We ran HSEsol on a silicon–calcium defect pair (Si_Ga–Ca_Ga) in β-gallium sesquioxide in C2/m (global-minimum configuration found for each charge state) (remark: not checked against measurements) and found that its lowest principal value of the elastic dipole (positive if it expands the crystal) (charge 0) is 5.1 eV, its middle principal value of the elastic dipole (positive if it expands the crystal) (charge 0) is 8.9 eV and its highest principal value of the elastic dipole (positive if it expands the crystal) (charge 0) is 11.7 eV. When an O atom (neighbours Zn at 1.88 Å (which has 4 O), In at 2.10 Å (5 O), In at 2.13 Å (5 O)) in non-crystalline In-Zn oxide of metal composition In:Zn = 1:2 (quenched, defect-free, sample ID 4) is calculated with LAK ΔSCF on r2SCAN geometries (remark: not checked against measurements; a learned potential made the glass), the core-level O 1s binding-energy shift (relative to its element's mean in the defect-free film) is 0.09 eV.